| compound | symmetry | case | functional | remark | result |
|---|---|---|---|---|---|
| Ru | P63/mmc | cleavage through a sheet of Ge on Ru sites in the (0001) plane, 3.95 Ge per nm² or 1 per 4 primitive cells of the plane, neutral cell, cut between atomic planes 2.13 Å apart, with Ge in the crystal before cleaving | r2SCAN | r2SCAN probably overstates the clean faces' magnetism | Bader charge on Ge 0.29 e; shortest Ge-Ru interatomic distance 2.667 Å; length increase ΔL perpendicular to the sheet -0.02 Å |
| O vacancy with one H inside, in amorphous SnZnO (cation ratio Sn:Zn = 1:2) | - | site-averaged | HSE06 | a learned potential made the glass; not checked against measurements; the RPA puts such levels lower in energy; some of its traps are shallow in r2SCAN, and may ionise in a larger cell | (-1/+1) thermodynamic transition level below the conduction band edge -0.51 eV; (+1/-1) charge transition level below the conduction band minimum, after any downhill hop in each charge state -0.63 eV |
| Zr single atom on a free-standing 1H-MoSe₂ monolayer with a single O-for-Se substitution in the top Se layer | - | where the adatom comes to rest from above, 2D periodic sheet model with 81 atoms | HSE06+rVV10 on r2SCAN+rVV10 geometries | - | highest occupied molecular orbital (HOMO) energy with respect to the vacuum on the atom's side of the sheet -4.43 eV; lowest unoccupied molecular orbital (LUMO) energy with respect to the vacuum on the atom's side of the sheet -3.67 eV |
| Mo(110) with 0.5 ML O in threefold hollows, (2×1) | - | one impact of a neutral 15 eV Ar atom, θ_i = 0°, aimed at a spot 0.1 Å from the highest-lying Mo atom, trajectory line 1.77 Å from O lying 1.1 Å above the top and 1.78 Å from O lying 1.1 Å above the top, T = 0 K, depth counted down from the host's highest atom, negative above it | r2SCAN molecular dynamics | one trajectory, not a mean | projectile kinetic energy at 64.5 fs 5.39 eV; projectile kinetic energy at 77.2 fs 5.50 eV; projectile kinetic energy at 89.8 fs 5.52 eV; projectile kinetic energy at 115 fs 5.53 eV; projectile kinetic energy at 127.5 fs 5.53 eV |
| aqueous cleavage of the Si-N bond of Si(OSi(OH)3)(OH)2-NHSiH3 (a cluster model of nitride with silica on it) by HO2⁻ (keeping its O-O bond) | - | 3 additional explicit H₂O, etchant at 1 mol L⁻¹, associative reaction path | ωB97M-V/SMD//B3LYP-D4 | this method missed its lab check | free energy of the pre-reaction complex with respect to the isolated reactants at 25 °C -19.4 kJ/mol; G(TS1) − G(separated reactants) for Si–O formation at 25 °C 9.3 kJ/mol; free-energy difference at 25 °C (first intermediate, an adduct, minus separated reactants) -6.0 kJ/mol; Gibbs free energy of the second transition state (H transfer) relative to the separated reactants at 25 °C 21.9 kJ/mol; second-intermediate free energy referenced to the free reactants (adduct, 25 °C) -8.8 kJ/mol; G(TS3, Si-N breaking) − ΣG(isolated reactants) at 25 °C 0.4 kJ/mol |
| hydroxylated α-Al₂O₃(0001) (15.3 bridging OH/nm²) | - | C atom (in C4H10AlO3; bonded to 3 H and C) of the adsorbed product of the step O-AlEt2* + O3 → O-AlEt(CH2CH2-OOOH)* (earlier: AlEt3 monomer binds at O-H and loses Et as C2H6), coverage 0.73 × 10¹⁴ cm⁻² | r2SCAN+rVV10 | the product may have lower forms | minimum bond distance r_min(C–H) 1.09 Å; d_max(C–H) 1.10 Å; C–C bond length 1.54 Å; height above the topmost non-hydrogen atom of the adsorbate-free surface 3.1 Å |
| F on O's site in amorphous Ga-Zn oxide (Ga:Zn = 2:1) | - | charge +1, as a fluoride ion, with F bonded to Ga at 1.86 Å, Zn at 2.22 Å | r2SCAN | a learned potential made the glass | highest harmonic wavenumber of the defect with the host atoms frozen 442 cm-1; Bader charge on that F atom -0.79 e |
| fivefold site on the (011̄2) surface of CrF₃ | - | reaction Cr(acac)* + F* + Hacac(g) → Cr(acac)2* + HF(g) at a top Cr atom (originally bonded to 5 F), surface area of 1.27 nm² per cell | RPBE//r2SCAN+rVV10 | not checked against measurements; a state may be metastable; crowded by its periodic images | reaction energy of the ligand uptake step 1.04 eV |